Computed values

PdNiTe4 (P2/m, monoclinic)
functional: r²SCAN+D3(BJ)
E_f: -0.29 eV atom⁻¹

CsNO2 (Imm2, orthorhombic)
functional: r2SCAN meta-GGA
E_f: -0.97 eV atom⁻¹
experiment: CsNO2 (Pm-3m): formation enthalpy -369.45 kJ/mol, or -0.95727 eV/atom (298.15 K)

LaYSe3 (Fdd2, orthorhombic)
functional: DFT (PBEsol)
E_f: -1.89 eV atom⁻¹

MoNi3 (Pmmm, orthorhombic)
functional: r2SCAN meta-GGA
E_f: 0.04 eV atom⁻¹

SnGe5Si2 (Amm2)
functional: r2SCAN meta-GGA
E_f: 0.06 eV atom⁻¹

ScCu2GaO4 (P-3m1)
functional: r²SCAN+D3(BJ)-ATM
E_f: -2.04 eV atom⁻¹

ordered In0.5Al0.5S (C2/c, monoclinic)
functional: r2SCAN meta-GGA
E_f: -0.97 eV atom⁻¹

LiCuIn2Se4 (I-42m, tetragonal)
functional: r2SCAN meta-GGA
E_f: -0.80 eV atom⁻¹

elpasolite K2NaCuF6
functional: HSE06 hybrid DFT
E_f: -2.44 eV atom⁻¹

Zr2BC (Amm2, orthorhombic)
functional: rVV10
E_f: -0.43 eV atom⁻¹

Ga3SbNAs3 (Pmm2, orthorhombic)
functional: HSE06 hybrid DFT
E_f: 0.06 eV atom⁻¹

SrPtGe3 (I4mm, tetragonal)
functional: DFT-LDA
E_f: -0.69 eV atom⁻¹

TaNbN (P-3m1, trigonal)
functional: rVV10
E_f: -0.82 eV atom⁻¹

SrLaIr2P2 (P-3m1, trigonal)
functional: SCAN
remark: doubtful: it includes the strain energy of another functional's geometry
E_f: -1.13 eV atom⁻¹

Zr2CoSi2 (Immm, orthorhombic)
functional: DFT-LDA
remark: doubtful: it includes the strain energy of another functional's geometry
E_f: -0.96 eV atom⁻¹

ordered In0.2Ga0.8P0.2As0.8 (R3m, rhombohedral)
functional: PBEsol+D3
remark: doubtful: it includes the strain energy of another functional's geometry
E_f: -0.29 eV atom⁻¹